{"formula": "Ge(OH)3-OGe(OH)3 cluster model of GeO2 at the second transition state of Ge–O cleavage by Cl⁻(aq)", "case": "3 further explicit waters, etchant at 1 mol/L, associative path; at this point: Ge-O breaks", "xc": "B3LYP-D4/C-PCM", "distance between the central Ge and the leaving O [Å]": 2.649, "imaginary frequency magnitude [cm^-1]": 75}
{"formula": "the first intermediate in the aqueous cleavage of the Ge-O bond of Ge(OH)3-OSi(OH)3 (a cluster model of SiGe's oxide) by acid hydrolysis with H3O⁺", "case": "3 further explicit waters, etchant at 1 mol/L, associative path; at this point: adduct", "xc": "B3LYP-D4/C-PCM", "distance between the central Ge and the leaving O [Å]": 1.783}